DFT results

| Formula | Symmetry | Case | Method | Total energy per atom referenced to zero strain [meV/atom] | Average in-plane stress (tensile positive) [GPa] |
|---|---|---|---|---|---|
| rock-salt CaSe | Fm-3m | -1% biaxial strain in the (001) plane | PET-OMat-S (machine-learned potential) | 1.942 | -1.190 |
| rock-salt lead(II) selenide | - | biaxial ε_∥ = +1.5%, (001) plane | PET-OMAD-S (machine-learned potential) | 4.934 | 1.788 |
| B3 zinc(II) oxide | - | (111) in-plane biaxial strain of +4.5%, no out-of-plane cell relaxation | DFT (PBEsol) | 44.44 | 12.47 |
| GaAl2N3 | I4/mmm | biaxial ε_∥ = -2.25%, (100) plane | CHGNet 0.3.0 (machine-learned potential) | 13.18 | -10.26 |